r2SCAN+rVV10 gives BuPO3H2 adsorbed on TiN(111), with a full layer of O in the places of the next N, and H on one O in three (undissociated, 0.62 molecules/nm²) (remark: not checked against measurements; an idealized termination) an adsorbate binding energy Eb (more negative = stronger binding) of -1.63 eV.
optB88-vdW//rev-vdW-DF2 predicts that C2H6 on Mo(110) (remark: the same calculation in rev-vdW-DF2 missed its lab check) has an adsorption energy ΔE_ads (exothermic negative) of -0.30 eV and a formation energy with CH4(g) and H2(g) as reference states of 0.41 eV.
RPA+rSE@PBEsol//r2SCAN+rVV10 predicts that HNMe2 adsorbed on α-cristobalite SiO2(101) with 4.9 single silanols per nm² (undissociated, 0.61 molecules/nm²) (remark: the same calculation in CCSD(T)-corrected RPA+rSE missed its lab check) has an adsorbate binding energy Eb (more negative = stronger binding) of -0.84 eV.
rev-vdW-DF2//r2SCAN+rVV10 predicts that single Br atom adsorbed on an a-HfO2 slab bearing 6.7 OH per square nanometre (θ = 0.84 nm⁻²) (remark: not checked against measurements; the gap nearly closes, so it's sensitive to the cell and method; one small patch, and a learned potential made the glass) has an adsorbate binding energy Eb (more negative = stronger binding) of -1.00 eV and an adsorption energy with respect to 1/2 Br2(g) of 0.24 eV.
r2SCAN+rVV10 gives Pt(MeCp)Me3 adsorbed on amorphous Al2O3 with 7.2 OH per nm² (undissociated, 0.90 molecules/nm²) (remark: not checked against measurements; one small patch, and a learned potential made the glass; the surface is metastable, as it has a lower form) an adsorbate binding energy Eb (more negative = stronger binding) of -0.95 eV.
ωB97M-V//r2SCAN+rVV10 gives Zr(NMe2)4 adsorbed on a free monolayer of MoS2 (coverage 0.72 per nm², intact) (remark: not checked against measurements) an adsorbate binding energy Eb (more negative = stronger binding) of -0.94 eV.
RPBE-D3//r2SCAN+rVV10 gives N* on clean GaN(10-10) (θ = 1.01 nm⁻²) (remark: not checked against measurements; at best metastable, as a reacted form is lower in r2SCAN+rVV10; a bond of the surface opens) an adsorbate binding energy Eb (more negative = stronger binding) of -2.73 eV and an adsorption energy with respect to 1/2 N2(g) of 2.33 eV.
ωB97M-V//r2SCAN+rVV10 gives MoO2Cl2 adsorbed on bare monoclinic WO3(001) (coverage 0.92 per nm², intact) (remark: not checked against measurements) an adsorbate binding energy Eb (more negative = stronger binding) of -1.08 eV.
rev-vdW-DF2 gives RuO2 on Ru(0001) (remark: this method missed its lab check) an adsorption energy ΔE_ads (exothermic negative) of -5.03 eV and a ΔEf (vs. Ru(s), H2O(g), H2(g)) of 1.00 eV.
r2SCAN+rVV10 gives N2O on clean Co(0001) (undissociated, 1.19 molecules/nm²) (remark: this method missed its lab check; at best metastable, as a reacted form is lower in r2SCAN+rVV10) an adsorbate binding energy Eb (more negative = stronger binding) of -0.91 eV.
rev-vdW-DF2 predicts that PtF3 adsorbed on Si-terminated PtSi(011) (axes b < a < c) (remark: this method missed its lab check; some starts fell apart, so it may be short-lived) has an adsorption energy ΔE_ads (exothermic negative) of -5.25 eV and a ΔEf (vs. Pt(s), HF(g), H2(g)) of 0.50 eV.
optB88-vdW//rev-vdW-DF2 gives CF3CHO on Rh(111) (remark: the same calculation in rev-vdW-DF2 missed its lab check) an adsorption energy ΔE_ads (exothermic negative) of -1.29 eV and an energy of formation from H2O(g), CH4(g), HF(g) and H2(g) of 3.39 eV.
RPBE-D3//r2SCAN+rVV10 gives Sn(NMe2)4 adsorbed on Si0.5Ge0.5(100)-(2×1), with one H on each dimer atom (undissociated, 0.82 molecules/nm²) (remark: not checked against measurements; one random arrangement of the alloy; at best metastable, as a reacted form is lower in r2SCAN+rVV10) an adsorbate binding energy Eb (more negative = stronger binding) of -0.61 eV.
ωB97M-V//r2SCAN+rVV10 predicts that (3-aminopropyl)triethoxysilane adsorbed on amorphous Si3N4 with 4.3 NH2 and 4.3 NH per nm² (undissociated, 0.43 molecules/nm²) (remark: not checked against measurements; one small patch, and a learned potential made the glass; the surface is metastable, as it has a lower form; a bond of the surface opens) has an adsorbate binding energy Eb (more negative = stronger binding) of -1.22 eV.
CCSD(T)-corrected RPA+rSE//r2SCAN+rVV10 predicts that AlMe2Cl adsorbed on diamond(100)-(2×1), with one H on each dimer atom (undissociated, 0.99 molecules/nm²) (remark: not checked against measurements; the cluster correction is less sure than usual; counts from the monomer, though the vapour can be largely dimers) has an adsorbate binding energy Eb (more negative = stronger binding) of -0.39 eV.
rev-vdW-DF2//r2SCAN+rVV10 predicts that CF4 on Si(100)-(2×1) where every dimer carries one OH on one atom and one H on the other, the OH always on the same side of the row (undissociated, 0.85 molecules/nm²) (remark: not checked against measurements) has an adsorbate binding energy Eb (more negative = stronger binding) of -0.16 eV.
ωB97M-V//r2SCAN+rVV10 predicts that WF6 on an unsupported h-BN monolayer (undissociated, 0.74 molecules/nm²) (remark: not checked against measurements) has an adsorbate binding energy Eb (more negative = stronger binding) of -0.28 eV.
ωB97M-V//r2SCAN+rVV10 gives SiH2 on hydroxylated monoclinic ZrO2(-111) with 4.5 bridging OH per nm² (undissociated, 0.75 molecules/nm²) (remark: not checked against measurements; a bond of the surface opens) an adsorbate binding energy Eb (more negative = stronger binding) of -2.52 eV.
ωB97M-V//r2SCAN+rVV10 predicts that Si2Cl6 on clean InP(110) (undissociated, 0.68 molecules/nm²) (remark: the same calculation in r2SCAN+rVV10 missed its lab check; at best metastable, as a reacted form is lower in r2SCAN+rVV10) has an adsorbate binding energy Eb (more negative = stronger binding) of -1.30 eV.
r2SCAN+rVV10//rev-vdW-DF2 predicts that Ti(C6H6)2 adsorbed on Si-terminated C54-TiSi2(111) precovered with 17.6 Si per nm² (1.82 nm² cell) (remark: the same calculation in rev-vdW-DF2 missed its lab check on clean surfaces; the layer is metastable) has an adsorption energy ΔE_ads (exothermic negative) of -1.58 eV and a ΔΔE_ads vs. clean surface (positive = weaker binding) of -0.42 eV.
optB88-vdW//rev-vdW-DF2 predicts that SiF3N(CH3)2 on Ni-terminated δ-Ni2Si(100), indexed with b < a < c (remark: the same calculation in rev-vdW-DF2 missed its lab check) has an adsorption energy ΔE_ads (exothermic negative) of -1.18 eV and a formation energy referenced to gas-phase CH4, NH3, SiH4, HF and H2 of -3.96 eV.
RPBE//rev-vdW-DF2 predicts that Mo(CO)6 adsorbed on Mo/N-terminated β-Mo2N(001) (remark: the same calculation in rev-vdW-DF2 missed its lab check) has an adsorption energy ΔE_ads (exothermic negative) of -0.92 eV and a reaction energy to form it from solid molybdenum and gaseous CH4, H2O and H2 of 10.84 eV.
rev-vdW-DF2 gives Si3H8 adsorbed on Si-terminated MnP-type RhSi(011) (axes b < a < c) (remark: this method missed its lab check; some starts fell apart, so it may be short-lived) an adsorption energy ΔE_ads (exothermic negative) of -1.11 eV and a formation energy with SiH4(g) and H2(g) as reference states of -0.95 eV.
vdW-DF2 predicts that EtCOOH adsorbed on bare Ir(111) (coverage 0.98 per nm², intact) (remark: the same calculation in r2SCAN+rVV10 missed its lab check) has an adsorbate binding energy Eb (more negative = stronger binding) of -0.57 eV.
r2SCAN+rVV10 predicts that 1,2,4-triazole adsorbed on bare RuO2(110) (undissociated, 0.85 molecules/nm²) (remark: this method missed its lab check; the slab's magnetism is unchecked; the slab's magnetism is probably much exaggerated) has an adsorbate binding energy Eb (more negative = stronger binding) of -2.17 eV.
RPBE-D3//r2SCAN+rVV10 predicts that CO2 adsorbed on hydroxylated bixbyite Y2O3(111) with 3.1 × 10¹⁴ bridging OH per cm² (undissociated, 0.52 molecules/nm²) (remark: not checked against measurements) has an adsorbate binding energy Eb (more negative = stronger binding) of -1.02 eV.
ωB97M-V//r2SCAN+rVV10 predicts that atomic N adsorbed on fluorinated rutile SnO2(110), with 4.7 terminal F and 4.7 bridging F per nm² (θ = 0.78 nm⁻²) (remark: not checked against measurements; depends on the slab's thickness; at best metastable, as a reacted form is lower in r2SCAN+rVV10) has an adsorbate binding energy Eb (more negative = stronger binding) of -0.09 eV and an adsorption energy with respect to 1/2 N2(g) of 4.92 eV.
r2SCAN+rVV10//rev-vdW-DF2 predicts that CH2CHCCH on Al/Rh-terminated RhAl(110) (remark: the same calculation in rev-vdW-DF2 missed its lab check) has an adsorption energy ΔE_ads (exothermic negative) of -2.68 eV and a formation energy with CH4(g) and H2(g) as reference states of 4.95 eV.